compound & space group & case & theory & lowest optical phonon at the zone centre (negative if imaginary) [cm⁻¹] \\
\hline
GaBP2 & P3m1 & +1% biaxial strain in the (0001) plane & PBEsol & 115.2 \\